DFT results

With DFT-LDA, we obtain for N$_{C}$ in cubic zirconium carbide (1-in-16 replacement) a N(E) within ~0.4 eV of E$_F$ of 0.167 states/eV per atom.

Calculations on TiMoSe4 (space group P-6m2) with DFT-LDA yield a N(E) within ~0.4 eV of E$_F$ of 0.329 states/eV per atom.

With PBE+D3, we obtain for Zn$_{Li}$ in LiB$_4$Ge (space group Pmmm) (1-in-4 replacement) a N(E) within ~0.4 eV of E$_F$ of 0.255 states/eV per atom.

With DFT (r2SCAN), we obtain for ZnTaB$_4$ (space group Pmmm) a N(E) within ~0.4 eV of E$_F$ of 0.159 states/eV per atom.

Calculations on As substituting for Sb in La2Sb (space group I4/mmm) (1 in 10) with DFT-LDA yield a N(E) within ~0.4 eV of E$_F$ of 1.124 states/eV per atom.

With DFT (r2SCAN), we obtain for Ni$_{Mo}^{0}$ (next to 8 Al and 2 Cu) in Al$_8$NiCuMo$_2$ (space group P4/mmm) (24-atom simulation cell) a N(E) within ~0.4 eV of E$_F$ of 0.321 states/eV per atom.

With PBE+D3(BJ), we obtain for SnAu$_4$KGe (space group Ima2) a N(E) within ~0.4 eV of E$_F$ of 0.331 states/eV per atom.

Calculations on Sn$_{Mn}$ in MnInO$_3$ (space group P6$_3$/mmc) (25% Sn-doped) with DFT-LDA (remark: not the ground state; doubtful) yield a N(E) within ~0.4 eV of E$_F$ of 0.195 states/eV per atom and a spin polarization near the Fermi level of 1.07 %.

With WC, we obtain for Co$_{Cu}$ in Zn$_2$CuNi (space group Pmmm) (12.5% Co-doped, -2.4% (010) epitaxial strain ({001} in tetragonal indexing)) (remark: doubtful: the average over energy may be far from the value at the Fermi level itself, and can even change the other way) a N(E) within ~0.4 eV of E$_F$ of 0.417 states/eV per atom.

Calculations on Pb$_4$Sb (space group P$\bar{1}$) with DFT (PBEsol) yield a N(E) within ~0.4 eV of E$_F$ of 0.564 states/eV per atom.

With DFT (r2SCAN), we obtain for Sr$_2$SbVO$_6$ (space group Fm$\bar{3}$m) (remark: doubtful) a N(E) within ~0.4 eV of E$_F$ of 0.331 states/eV per atom and a spin polarization near the Fermi level of 100 %.

Calculations on Si$_{As}$ (site 5 of 5) in Ga$_4$Ba$_7$As$_9$ (space group Pmmn) (1-in-18 replacement) with DFT (PBE) (remark: doubtful) yield a N(E) within ~0.4 eV of E$_F$ of 0.163 states/eV per atom.